First-principles data

Cd4Mg4S4Se3Te in No. 44 by PBEsol -> ρ 4.148 g/cc, average nearest-neighbor distance ⟨d_NN⟩ 2.519 angstrom, cell parameter a 8.409 angstrom, lattice constant b 8.423 angstrom, c-axis lattice parameter 11.75 angstrom, average distance d_avg from Se to the 4 nearest atoms 2.600 angstrom
Mg2O8Ti3 in No. 186, substitutional bismuth impurity at the magnesium site (Bi_Mg) (4-fold site), sublattice concentration 1/4 by r2SCAN+rVV10 -> calculated width of the largest electronic gap close to E_F 1.832 eV, calculated HOMO-LUMO gap 0.000 eV
(11-20) 9R-zinc sulphide surface in No. 160, 3.8 Å thick film by HSE06 -> calculated minimum vertical band gap 4.232 eV [experimental value: bulk ZnS (sphalerite, F-43m): band gap = 3.54 eV (298 K)]
CaCu2O3 in Pmmn by MACE-MPA-0 (machine-learned potential) -> cell volume per atom 12.8 Å³/atom
N6Ti5Zr in No. 12 by LDA (remark: doubtful: it includes the strain energy of another functional's geometry) -> E_form -2.20 eV atom⁻¹
Bi2Te2Se in R-3m, sheet, 2 layers by PBE0@PBE -> valence band maximum below the vacuum level 5.47 eV
Cd4MgSe6Zn in No. 6, substitutional tellurium impurity at the selenium site (Te_Se) (site 2 of 6), sublattice concentration 1/12 by LDA -> cell parameter a 7.298 angstrom, lattice constant b 4.206 angstrom, c-axis lattice parameter 10.33 angstrom, mean dopant-site bond length (CN = 4) 2.728 angstrom, relative change in volume per atom 1.724 %
(001) gamma-iron surface, 3.5 Å thick film by PBE (remark: not the ground state) -> electronic density of states at the Fermi level N(E_F) 0.812 states/eV per atom, spin polarisation of the electronic states near the Fermi level -32.87 %, largest on-site spin moment 2.727 μB